Simulation summary

LiGaS2 (P-3m1) (-1.5% biaxial strain in the (0001) plane) was studied in GGA-PBE, where its total energy per atom referenced to zero strain equals 4.640 meV atom⁻¹ and its average of the two in-plane principal stresses (tension taken as positive) equals -2.819 GPa.

trigonal GaInSb2 (#156) was studied in DFT-LDA, where its lowest zone-center optical phonon frequency (negative if imaginary) equals 32.36 cm⁻¹.

Within GGA-PBE, Na6SbBi (P-6m2) (remark: doubtful) is found to have a second-order elastic constant C44 of 7.61 GPa, an isotropic Poisson ratio (VRH) of 0.244, an aggregate compressional wave velocity V_P of 3.209 km s⁻¹, an isotropic aggregate V_S of 1.867 km s⁻¹ and a Θ_D (elastic) of 197.1 K.

Within GGA-PBEsol, MoAl3 (I4/mmm) is found to have an E_form of -0.25 eV per atom.

Within r²SCAN, monoclinic Sn5Ge7 (#5) (+3% (010) biaxial strain) (remark: doubtful: the gap is so narrow that the bands may be crossed or inverted) is found to have a calculated E_g of 0.04 eV.

orthorhombic AlGa3As4 (#38) (under an applied pressure of 8 GPa) was studied in PET-OMat-S (machine-learned potential), where its lowest zone-center optical phonon frequency (negative if imaginary) equals 39.28 cm⁻¹.

rhombohedral CoLaO3 was studied in HSEsol, where its calculated E_g equals 0.00 eV. When it is measured, the band gap is 0.8 eV (perovskite, approximate value).

orthorhombic Al12WNbTa2 (#47) was studied in optB88-vdW (remark: doubtful: it includes the strain energy of another functional's geometry), where its E_form equals -0.30 eV per atom.

hexagonal AlScIn2O6 (#187) was studied in DFT-LDA, where its atomic volume equals 11.6 Å³ per atom.

A nanosheet of GeC was studied in GGA-PBEsol, where its lowest zone-center optical phonon frequency (negative if imaginary) equals 284.9 cm⁻¹.

tetragonal SnSiO4 (#119) was studied in rigid-ion Morse (force field), where its second-order elastic constant C44 equals 10.83 GPa, its isotropic Poisson ratio (VRH) equals 0.411, its aggregate compressional wave velocity V_P equals 7.010 km s⁻¹, its isotropic aggregate V_S equals 2.726 km s⁻¹ and its Θ_D (elastic) equals 412.7 K.

Within MACE-MPA-0 (machine-learned potential), BaHfGe (P4/nmm) (remark: without LO-TO splitting) is found to have an ω_max(Γ) of 137 cm⁻¹.

Within PET-OMAD-S (machine-learned potential), trigonal Al6P5N (#157) is found to have a Voigt–Reuss–Hill shear modulus of 42.62 GPa, an E_Hill of 111.1 GPa, a second-order elastic constant C11 of 158.7 GPa, a second-order elastic constant C12 of 71.27 GPa, a second-order elastic constant C13 of 49.88 GPa and a second-order elastic constant C33 of 187.3 GPa.

AlB2-type YB2 (#191) (+1% (0001) biaxial strain) was studied in GGA-PBE, where its mean density of states in a window of roughly ±0.2 eV centred on E_F equals 0.318 states/eV per atom, its mean Fermi speed equals 6.038 10⁵ m/s, its total energy per atom referenced to zero strain equals 2.677 meV atom⁻¹ and its average of the two in-plane principal stresses (tension taken as positive) equals 3.740 GPa.

tetragonal PbZrS (#129) (ε_biax = -4.5% in the (001) plane, all other strains zero) was studied in PET-OMAD-S (machine-learned potential), where its total energy per atom referenced to zero strain equals 79.78 meV atom⁻¹ and its average of the two in-plane principal stresses (tension taken as positive) equals -15.10 GPa.

A15 PdV3 was studied in PET-MAD-S 1.6 (machine-learned potential), where its E_form equals -0.13 eV per atom.